Crystal & Symmetry & Theory & Result \\
\hline
Ca5Y3Mn3Ti5O24 & P1 & HSE06 & magnitude of the largest Mn magnetic moment within atomic spheres 3.33 μ_B \\
Ca$_2$CuWO$_6$ & #14 & HSE06 & magnitude of the largest Cu magnetic moment within atomic spheres 0.77 μ_B \\
BaMn$_8$O$_{16}$ & #13 & HSE06 & magnitude of the largest Mn magnetic moment within atomic spheres 3.25 μ_B \\
Rb$_2$CeCuF$_8$ & #2 & HSE06 & magnitude of the largest Cu magnetic moment within atomic spheres 0.80 μ_B \\